DFT results

- SiO2(101) (α-cristobalite, 4.9 single silanols/nm²), band of the O-H stretch of hydrogen-bonded OH2 bonded to Y (one mode per cell) at the reacting site before the step Y-O-H* + HfCl4 → Y-O-HfCl3* + HCl (earlier: YCp3 binds at O-H and loses Cp as CpH, then H2O replaces the grafted group's Cp with OH, releasing CpH (twice)), lateral cell size 1.6 nm²: GGA-PBEsol (remark: such values missed their lab check in r2SCAN+rVV10; one OH had gained or lost an atom beforehand, which the equation doesn't show) harmonic frequency 2820 cm-1